r2SCAN run on Nb2B3 [Cmcm] finished: bulk modulus B_0 = 287 GPa
r2SCAN+rVV10 run on CaMgNi3B [P6/mmm] finished: bulk modulus B_0 = 106 GPa
r2SCAN run on TiGe64 [P-43m] finished: bulk modulus B_0 = 66 GPa
r2SCAN+rVV10 run on La4PbSb2 [I-42d] finished: bulk modulus B_0 = 47 GPa